Simulation summary

compound & symmetry & method & result \\
\hline
Y2Ru4IrB4 & Fmmm & r2SCAN & D(E_F) with spin-orbit interaction 0.54 per eV per atom; cohesive energy including spin-orbit coupling 6.41 eV/atom \\
CsCeAuTe3 & Cmcm & r²SCAN+rVV10 & energy offset between the first and second valence bands 0.12 eV \\
ZnTe & F-43m & r²SCAN+rVV10 & energy offset between the first and second valence bands 0.00 eV \\
C6H8CuN6O8 & P21/c & r²SCAN+rVV10 & effective density of states for holes at T = 300 K 1.1e+21 cm⁻³; energy separation to the next valence band of the same spin 0.00 eV; energy separation between the spin-up and spin-down valence-band maxima 0.03 eV \\
Y₆Mg₂₃Pt & Fm-3m & r2SCAN & real dielectric function ε_1(633 nm) -13; imaginary part of the dielectric function at 633 nm 20 \\
Ba₂SnBiSb & Pmmn & r²SCAN+rVV10 & mean Bader atomic volume of barium 30.2 Å3; mean Bader atomic volume of tin 37.6 Å3; mean Bader atomic volume of bismuth 41.5 Å3; mean Bader atomic volume of antimony 44.1 Å3 \\
Zr₃Ni₃Zn & Cmcm & r2SCAN & formation enthalpy -0.40 eV/atom \\
Ba₅PdO & C2/c & HSE06 & computed band gap 0.00 eV \\
Cs2HfBrCl5 & I4mm & r²SCAN+rVV10 & computed lowest direct bandgap including spin-orbit interaction 3.94 eV \\
Ba3Pb(BO3)3 & R-3 & r2SCAN & nearest-neighbour B–O distance 1.37 angstrom; nearest-neighbour Pb–O distance 2.19 angstrom; nearest-neighbour Ba–O distance 2.66 angstrom \\
Ba₃Zn₂In & P4/mmm & r2SCAN & absolute value of eQV_zz/h at the indium nucleus 114 MHz; highest-frequency In NQR line 19.0 MHz \\
CdCoCl₄ & C2/m & r²SCAN+U+rVV10 & in-plane electron mass 37 m_0; electron DOS effective mass 22 m_0; effective DOS N_c (T = 300 K) 2.6e+21 cm⁻³; separation between the lowest conduction band and the next one of the same spin 0.62 eV; effective mass of holes 2.4 m_0; in-plane m_h* 1.7 m_0 \\
Rb₃TlAt₄ & I4/mmm & r²SCAN+rVV10 & mean Bader atomic volume of rubidium 30.7 Å3; mean Bader atomic volume of thallium 37.0 Å3; mean Bader atomic volume of astatine 66.7 Å3 \\
Ni14SnSb & P4/mmm & r2SCAN & average Ni Bader charge -0.06 e; average Sn Bader charge 0.54 e; average Sb Bader charge 0.31 e \\
NiCu₅Zn₆ & Immm & r2SCAN & abs. cross section per particle volume (small sphere in water, 400–700 nm) 28 μm²/μm³; abs. cross section per particle volume (small sphere in water, 700–1350 nm) 1.5 μm²/μm³ \\
PtInGe & P4/nmm & r2SCAN & average Pt Bader charge -1.17 e; average In Bader charge 0.65 e; average Ge Bader charge 0.52 e \\